Task: estimate the rVV10 result for Hf_{Zr} in tetragonal zirconium tantalum vanadium germanide ZrTaV2Ge2 (space group P4mm, No. 99) (substituted fraction x = 1/4) (remark: doubtful: it includes the strain energy of another functional's geometry).
Answer: substitutional energy 0.19 eV